First-principles data

An O atom (bonded to 2 Ga and 1 Zn; 2.67 Å from the defect) at an O vacancy (charge +2; the missing O was bonded to 2 In and 1 Zn; nearest metals Zn at 2.8 Å, In at 2.9 Å, Zn at 3.2 Å, In at 3.3 Å and Ga at 3.6 Å) in InGaZnO$_4$ (amorphous, low density, 5.53 g/cm³) was studied in r2SCAN meta-GGA (remark: not checked against measurements; a learned potential made the glass; without the cell's charged background, about 0.2 eV higher per unit of positive charge; with the core hole its sign may differ), where its O 1s BE shift (initial state only) vs. mean O BE of the defect-free film equals 0.33 eV and its O 1s BE shift (initial state only, same atom, defective minus pristine) equals 0.24 eV.